We ran DFT-HSE06 on Ba on the Al site in a-Al$_{0.4}$O$_{0.6}$ (remark: this method missed its lab check; a learned potential made the glass; only 2 of 6 sites gave a value) and found that its standard deviation over sites of the vertical charge transition level above the VBM, charge -1 to 0 is 0.10 eV.